When tetragonal Pt10RhIr (space group I4/mmm) is calculated with r²SCAN, the lattice parameter a is 3.917 angstrom, the lattice parameter c is 23.57 angstrom, the density ρ is 20.63 g/cm³, the mean distance to the closest neighbouring atom is 2.745 angstrom, the minimum first-shell distance around Rh is 2.720 angstrom and the distance from Rh to its farthest first-shell neighbor is 2.769 angstrom.